Computed values

[HSE06] PtAl4Ge, (101) film, about 14 Å thick (on the ordered crystal's own axes) (remark: doubtful): WF = 4.0 eV
[r2SCAN+D3(BJ)+SOC] Al3PtY3Ge2(10-10) surface in P-62m, #189, 12.0-Å-thick slab: WF = 3.0 eV